one boron atom introduced into the amorphous Ti60Ni40 structure, in one cell, at the highest saddle of the easiest endless path, with nearby atoms Ni 1.90, Ni 1.92, Ti 2.19, Ti 2.31, Ti 2.40, Ti 2.41 Å away, without zero-point energy by PBEsol on rescaled r2SCAN geometries (remark: not checked against measurements; a learned potential made the glass) → activation energy for B permeation per atom, with respect to α-rhombohedral B 0.29 eV
one oxygen atom introduced into the amorphous Cu50Ta50 structure, in one cell, at the highest saddle of the easiest endless path, with nearby atoms Ta 1.98, Cu 2.02, Ta 2.06, Ta 2.18, Ta 2.46 Å away, without zero-point energy by RPBE on rescaled r2SCAN geometries (remark: not checked against measurements; for H in metallic glasses such barriers are mostly above the measured ones; a learned potential made the glass) → activation energy for permeation per atom relative to triplet O2 gas -1.55 eV
one fluorine atom introduced into the amorphous Ru37Ta37N26 structure, single periodic cell, highest barrier point of the easiest cell-spanning diffusion path, surrounded by Ta at 2.07 Å, Ta at 2.12 Å, Ru at 2.17 Å, static energies without ZPE by RPBE on rescaled r2SCAN geometries (remark: not checked against measurements; for H in metallic glasses such barriers are mostly above the measured ones; a learned potential made the glass) → per-atom activation energy of the permeation coefficient with F2 gas as the reference state 0.09 eV
one carbon atom introduced into the amorphous Ir45Ta55 structure, in one cell, at the highest saddle of the easiest endless path, with nearby atoms Ta 2.05, Ir 2.06, Ta 2.08, Ta 2.16 Å away, without zero-point energy by RPBE on rescaled r2SCAN geometries (remark: not checked against measurements; for H in metallic glasses such barriers are mostly above the measured ones; a learned potential made the glass) → permeation barrier per C atom with respect to diamond 1.44 eV, diffusion activation energy E_D 3.13 eV
one argon atom introduced into the amorphous Ti35Al15N50 structure, mean over sampled cells, zero-point vibrations neglected by RPBE on rescaled r2SCAN geometries (remark: not checked against measurements; a cell of the glass isn't fully settled; the settled glass's own saddles weren't calculated, which makes the barrier unsure; an unconverged hop may be higher; for H in metallic glasses such barriers are mostly above the measured ones; a learned potential made the glass) → permeation activation energy per atom relative to Ar gas 7.46 eV
one hydrogen atom introduced into the amorphous Ta4N structure, in one cell, at the highest saddle of the easiest endless path, with nearby atoms Ta 1.79, Ta 1.92, Ta 1.98, N 2.04 Å away, without zero-point energy by RPBE on rescaled r2SCAN geometries (remark: not checked against measurements; for H in metallic glasses such barriers are mostly above the measured ones; a learned potential made the glass) → per-atom activation energy of the permeation coefficient with H2 gas as the reference state 0.29 eV, diffusion activation energy E_D 0.69 eV
an extra Cl atom in amorphous Ru72B28, in one cell, at the highest saddle of the easiest endless path, with nearby atoms B 1.82, Ru 2.24, Ru 2.25, Ru 2.30, Ru 2.51, Ru 2.76, Ru 2.79, Ru 2.87 Å away, without zero-point energy by r2SCAN meta-GGA (remark: not checked against measurements; for H in metallic glasses such barriers are mostly above the measured ones; a learned potential made the glass) → per-atom activation energy of the permeation coefficient with Cl2 gas as the reference state 4.54 eV
one nitrogen atom introduced into the amorphous Mo2C structure, mean over sampled cells, zero-point vibrations neglected by RPBE on rescaled r2SCAN geometries (remark: not checked against measurements; a saddle's energy may be too low, if the glass itself settled; a cell of the glass isn't fully settled; the settled glass's own saddles weren't calculated, which makes the barrier unsure; for H in metallic glasses such barriers are mostly above the measured ones; a learned potential made the glass) → per-atom activation energy of the permeation coefficient with N2 gas as the reference state 1.59 eV